Calculated properties

Formula	Case	Theory	Result
(11-20) hexagonal MoP surface	9.6 Å thick film	MS2	work function 4.58 eV
scheelite ZrGeO4	-	PBE	computed direct band gap 4.094 eV